DFT results

rev-vdW-DF2 run on C6H6-precovered Mo(110) (1.7 C6H6 per nm²) with adsorbed NH2NH, 1.75 nm² cell finished: minimum adsorbate–surface N–Mo distance = 2.15 Å, length of the N–H bond in the adsorbed state = 1.03 Å, intra-adsorbate N–N bond length = 1.46 Å